DFT-r2SCAN predicts that the (100) LiSr2RuO6 surface (I4/m, No. 87) (10.9 Å slab) has a work function Φ of 5.90 eV.